Within PBEsol on r2SCAN geometries, dissolved Cd in HfC [Fm-3m] (rich limits set by the pure elements or spontaneous vacancies, ignoring other compounds) (remark: the same calculation in r2SCAN missed its lab check) is found to have an activation energy for C-vacancy-mediated diffusion at equilibrium under Hf-rich conditions, referenced to the most stable site of 3.55 eV and an activation energy for C-vacancy-mediated diffusion at equilibrium under C-rich conditions, referenced to the most stable site of 5.22 eV.
Dissolved Pt in ZrC [Fm-3m] (rich limits set by the pure elements or spontaneous vacancies, ignoring other compounds) was studied in r²SCAN (remark: this method missed its lab check), where its activation energy for C-vacancy-mediated diffusion at equilibrium under Zr-rich conditions, referenced to the most stable site equals 3.29 eV and its activation energy for C-vacancy-mediated diffusion at equilibrium under C-rich conditions, referenced to the most stable site equals 4.65 eV.
Within optB86b-vdW on r2SCAN geometries, solute Os atoms in WC [P-6m2] (element-rich limits at μ_i = μ_i(pure element) or where a vacancy formation energy reaches zero, other compounds neglected) (remark: the same calculation in r2SCAN missed its lab check; this route is in doubt) is found to have an activation energy for C-vacancy-mediated diffusion at equilibrium under W-rich conditions, referenced to the most stable site of 11.40 eV and an activation energy for C-vacancy-mediated diffusion at equilibrium under C-rich conditions, referenced to the most stable site of 12.87 eV.
Solute Zn atoms in MoC [P-6m2] (element-rich limits at μ_i = μ_i(pure element) or where a vacancy formation energy reaches zero, other compounds neglected) was studied in RPBE on r2SCAN geometries (remark: the same calculation in r2SCAN missed its lab check), where its activation energy for C-vacancy-mediated diffusion at equilibrium under Mo-rich conditions, referenced to the most stable site equals 4.25 eV and its activation energy for C-vacancy-mediated diffusion at equilibrium under C-rich conditions, referenced to the most stable site equals 5.36 eV.